Within TASK, oxygen vacancy near the a-La2O3/a-HfO2 interface (0.5 Å into the amorphous HfO2 from interface 1) (remark: one site in one model; shallow levels aren't counted; a lower structure may be missing) is found to have a thermodynamically stable charge state with EF at the valence band maximum of amorphous La2O3 of 2 e and a thermodynamically stable charge state for EF at the a-La2O3 CBM of -2 e. Within TASK, oxygen-vacancy–hydrogen complex near the interface of an amorphous La2O3 film on amorphous SiO2 (1.8 Å into the amorphous La2O3 from interface 1) (remark: one site in one model; shallow levels aren't counted; the passivant doesn't stay bonded at the defect; includes a wider rearrangement of the stack) is found to have a thermodynamically stable charge state with EF at the valence band maximum of amorphous La2O3 of 3 e and a thermodynamically stable charge state for EF at the a-La2O3 CBM of -1 e.